Formula & Case & Theory & Remark & NQCC C_Q for ¹⁷O [MHz] & Electric-field-gradient (EFG) asymmetry η \\
\hline
a-InGaZnO4 (cooling rate 3 K/ps) & O atom (bonded to 1 In and 2 Ga; 2.58 Å from the defect) at an O vacancy holding one H (charge -1; as H on metal; the missing O was bonded to 3 In; nearest metals In at 1.9 Å, In at 1.9 Å, In at 2.0 Å, Zn at 2.9 Å and Ga at 3.5 Å) & r²SCAN & such values missed their lab check; a learned potential made the glass; metals trap two of the electrons, and in HSE06 such forms are almost never as stable as charge +1; includes a lasting rearrangement of the glass & 6.12 & 0.51 \\